Computed values

crystal; space group; system; method; remark; result
corundum (Al2O3); -; Al-site Pt (PtAl), charge -2, spin 1/2, about C1 symmetry, nucleus: O with 4 Al at 1.86 to 1.99 Å, 2.82 Å from the atom with the most spin; r²SCAN on HSE06 geometries; this charge is never the stable one; "e²qQ/h for ¹⁷O 2.45 MHz; site spin magnetisation (Voronoi-cell integration) 0.005 electrons"
alpha-quartz SiO2; -; Zr–S defect pair (ZrSi–SO), charge -1, spin 1/2, about C1 symmetry, nucleus: O with 2 Si at 1.61 to 1.62 Å, 3.49 Å from the atom with the most spin; r²SCAN on HSE06 geometries; -; "e²qQ/h for ¹⁷O -5.26 MHz; site spin magnetisation (Voronoi-cell integration) 0.026 electrons"
monoclinic HfO2; P21/c; La on Hf's site next to La on Hf's site, charge -1, spin 1/2, about C1 symmetry, nucleus: O with 3 Hf at 2.06 to 2.13 Å, 2.51 Å from the atom with the most spin; DD-PBE0 on HSE06 geometries; "this charge is never the stable one; the sign means little, as η is near 1"; e²qQ/h for ¹⁷O -1.24 MHz
monoclinic ZrO2; P21/c, No. 14; O–Ti defect pair (O_i–Ti_Zr), charge +1, spin 1/2, about C1 symmetry, nucleus: O with 2 Zr at 2.06 to 2.08 Å and 1 Ti at 2.10 Å, 3.2 Å from the atom with the most spin; PBEsol on HSE06 geometries; the sign means little, as η is near 1; e²qQ/h for ¹⁷O -1.55 MHz